DFT results

We ran ωB97M-V//r2SCAN+rVV10 on the etch reaction 1/2 Ga2O3(s) + 3 Hacac(g) → Ga(acac)3(g) + 1.5 H2O(g) of bulk crystalline Ga2O3 (C2/m) (remark: only r2SCAN+rVV10 has a lab check's verdict) and found that its overall ΔE per removed atom is -0.14 eV.

When the etch reaction HfO2(s) + 4 CF3COOH(g) → Hf(CF3COO)4(g) + 2 H2O(g) of bulk HfO2 (P21/c) is calculated with HSE06-D3(BJ)//r2SCAN+rVV10 (remark: only r2SCAN+rVV10 has a lab check's verdict), the overall ΔE per removed atom is 1.01 eV.

We ran rev-vdW-DF2//r2SCAN+rVV10 on the reaction Hf* + 4 F* + 3 SiCl4(g) → HfFCl3(g) + 3 SiFCl3(g) at the added Hf atom (originally bonded to 6 F) on HfF4(100) carrying one additional HfF4 formula unit (1.52 nm^2 surface supercell) (remark: r2SCAN+rVV10 missed its lab check on which materials etch) and found that its overall ΔE per removed atom is 0.58 eV.

When the etch reaction GaF3(s) + NH3(g) → GaF3(NH3)(g) of bulk crystalline GaF3 (R-3c) is calculated with RPBE//r2SCAN+rVV10 (remark: only r2SCAN+rVV10 has a lab check's verdict), the overall ΔE per removed atom is -0.16 eV.

When the reaction Al* + 3 F* + C2H6(g) → Al vacancy + AlF2(C2H5)(g) + HF(g) at a top Al atom (originally bonded to 3 O and 3 F) on fluorinated α-Al2O3(0001), with 15.3 F per nm² (1.37 nm² cell) is calculated with rev-vdW-DF2//r2SCAN+rVV10 (remark: r2SCAN+rVV10 missed its lab check on which materials etch), the overall ΔE per removed atom is 5.76 eV.

We ran HSE06-D3(BJ)//r2SCAN+rVV10 on the reaction In* + 3 F* + CH3OH(g) → In vacancy + InF2(OCH3)(g) + HF(g) at a top In atom (originally bonded to 6 F) on InF3(01-12) slab (1.17 nm^2 surface supercell) (remark: r2SCAN+rVV10 missed its lab check on which materials etch) and found that its overall ΔE per removed atom is 5.14 eV.

When the reaction Al* + 3 F* + PMe3(g) → AlF3(PMe3)(g) at the added Al atom (originally bonded to 5 F) on alpha-AlF3 (01-12) slab with one surplus AlF3 formula unit on the surface (1.92 nm^2 surface supercell) is calculated with HSE06-D3(BJ)//r2SCAN+rVV10 (remark: not checked against measurements), the overall ΔE per removed atom is 1.52 eV.

When the etch reaction ZnCl2(s) + 2 Hacac(g) → Zn(acac)2(g) + 2 HCl(g) of bulk crystalline ZnCl2 (Pna21) is calculated with HSE06-D3(BJ)//r2SCAN+rVV10 (remark: only r2SCAN+rVV10 has a lab check's verdict), the overall ΔE per removed atom is 1.97 eV.

We ran rev-vdW-DF2//r2SCAN+rVV10 on the etch reaction LaF3(s) + 3 CH3OH(g) → La(OCH3)3(g) + 3 HF(g) of bulk crystalline LaF3 (P-3c1) (remark: only r2SCAN+rVV10 has a lab check's verdict) and found that its overall ΔE per removed atom is 5.81 eV.

When the reaction Zr* + 4 F* + 4 Hhfac(g) → Zr vacancy + Zr(hfac)4(g) + 4 HF(g) at a top Zr atom (originally bonded to 6 F) on β-ZrF4(-111) (1.80 nm² cell) is calculated with RPBE//r2SCAN+rVV10 (remark: r2SCAN+rVV10 missed its lab check on which materials etch), the overall ΔE per removed atom is 1.93 eV.

We ran ωB97M-V//r2SCAN+rVV10 on the etch reaction HfF4(s) + Htfac(g) → HfF3(tfac)(g) + HF(g) (tfac = trifluoroacetylacetonate) of bulk crystalline HfF4 (C2/c) (remark: only r2SCAN+rVV10 has a lab check's verdict) and found that its overall ΔE per removed atom is 2.50 eV.

We ran rev-vdW-DF2//r2SCAN+rVV10 on the etch reaction HfO2(s) + 4 CH3SH(g) → Hf(SCH3)4(g) + 2 H2O(g) of bulk crystalline HfO2 (P21/c) (remark: only r2SCAN+rVV10 has a lab check's verdict) and found that its overall ΔE per removed atom is 3.31 eV.